First-principles data

MoWCo4Ni2 (space group Cmmm), +2.4% biaxial strain in the (010) plane by WC → density of states within about 0.2 eV of the Fermi level 1.223 states/eV per atom
CrV2N (space group P63/mmc, No. 194) by HSE (remark: doubtful: a missing or small moment may come from starting with too little spin, or none) → density of states within about 0.2 eV of the Fermi level 0.666 states/eV per atom
SeTe (space group C2/m, No. 12), (001)-plane biaxial strain: -2% by r²SCAN+rVV10 → density of states within about 0.2 eV of the Fermi level 0.248 states/eV per atom, mean Fermi velocity 8.168 10⁵ m/s
CuIrTi6 (space group I4/mmm, No. 139) by WC → density of states within about 0.2 eV of the Fermi level 1.000 states/eV per atom
FeIr5 (space group Pm, No. 6), P = 4 GPa by r²SCAN → density of states within about 0.2 eV of the Fermi level 0.878 states/eV per atom, spin polarisation near the Fermi level 13.94 %, largest spin moment on one atom 3.048 μB
Al4Mo3 (space group I4/mmm, No. 139), with the lattice vectors of Cr3Al4 by GGA-PBEsol → density of states within about 0.2 eV of the Fermi level 0.637 states/eV per atom
RhCs2Cl4IBr (space group I4mm, No. 107) by GGA-PBEsol → density of states within about 0.2 eV of the Fermi level 0.988 states/eV per atom, spin polarisation near the Fermi level -50.48 %, largest spin moment on one atom 0.445 μB
Al4NiPt2Ru (space group Cmmm, No. 65), (010)-plane biaxial strain: +1% by GGA-PBEsol → density of states within about 0.2 eV of the Fermi level 0.394 states/eV per atom, energy relative to the unstrained cell 1.377 meV/atom, mean in-plane stress, positive in tension 1.302 GPa
V2CAs2 (space group R-3m), -0.75% biaxial strain in the (0001) plane by N12 (remark: doubtful: the average over energy may be far from the value at the Fermi level itself, and can even change the other way) → density of states within about 0.2 eV of the Fermi level 0.727 states/eV per atom
FeOsCaP2 (space group I-4m2, No. 119) by r²SCAN+SOC → density of states within about 0.2 eV of the Fermi level 0.386 states/eV per atom
SbNiF6 (space group R-3, No. 148), P = 1.5 GPa by GGA-PBEsol → density of states within about 0.2 eV of the Fermi level 0.303 states/eV per atom, spin polarisation near the Fermi level -72.69 %, largest spin moment on one atom 1.468 μB
Zn3AuCd2 (space group R-3m, No. 166), +2% (0001) biaxial strain, out-of-plane dimension fixed by BEEF-vdW → density of states within about 0.2 eV of the Fermi level 0.262 states/eV per atom